Computed values

[HSE06 + Boltzmann transport with a constant mean free path] CaGe2Zn2 [I4/mmm], geometry optimized at the r²SCAN level (remark: the same calculation in r2SCAN missed its lab check): Hall carrier density at 295 K from the absolute value of the average Hall coefficient = 21.7 ×10²² cm⁻³, Hall-effect mobility at 295 K per nm of carrier mean free path = 0.114 cm²/Vs
[PBEsol + Boltzmann transport with a constant mean free path] Bi2GaLa [P6/mmm], geometry optimized at the r²SCAN level (remark: the same calculation in r2SCAN missed its lab check; without dispersion, so weakly bound layers or chains may lie too far apart; so anisotropic that a polycrystal's value can lie far from the mean): Hall carrier density at 295 K from the absolute value of the average Hall coefficient = 1.13 ×10²² cm⁻³, Hall-effect mobility at 295 K per nm of carrier mean free path = 1.72 cm²/Vs